Computed values

Compound; Symmetry; Theory; Net moment [μB/atom]
ScNiF6; R-3; HSE06; 0.4
FeMn; Pm-3m, No. 221; PBEsol; 1.5